Simulation summary

Compound  Case  Method  Remark  Segregation energy from a substitutional site in bulk Ru (negative if bound) [eV]
Pt at the (10-12)[1-210] symmetric tilt grain boundary in hcp Ru  substituting for Ru 3.4 Å from the boundary plane, one solute atom per 0.69 nm²  r²SCAN  this method missed its lab check  -0.03